Simulation summary

[r2SCAN+rVV10] trigonal GeBiSb₃Te₇ [P3m1, trigonal], ε_biax = -0.75% in the (0001) plane: volume per atom = 32 A^3/atom